V4Co4SiGe3 (P-43m, no. 215) was studied in DFT-PBEsol, where its transverse speed of sound in a polycrystal equals 3.739 km/s and its elastic Debye temperature equals 523.8 K.